Compound  Space group  Case  Method  Workfunction [eV]
KOsOBr4  C2/m  sheet, 2 layers  vdW-DF-cx  6.20
Mg₂ZnO₃  -  thin (001)-oriented layer, slab thickness ca. 13 Å, Miller indices {100} in the underlying cubic lattice, Cu substitution at the outermost Zn positions  BLYP  5.19